BrH3O [R3m], sheet, 3 monolayers by r²SCAN+rVV10 (remark: doubtful) => conduction band minimum below the vacuum level 3.2 eV
M-type O4TaY(1 1 0) surface, film thickness 14.2 Å by OFR2 => conduction band minimum below the vacuum level 1.2 eV
Sr2ScSbO6 [P21/c], (010) surface, 11.4 Å film by DFT (PBEsol) => conduction band minimum below the vacuum level 3.8 eV
MgSnSi2O6 [R3], sheet, 2 layers by r²SCAN+D3(BJ) (remark: doubtful) => conduction band minimum below the vacuum level 0.7 eV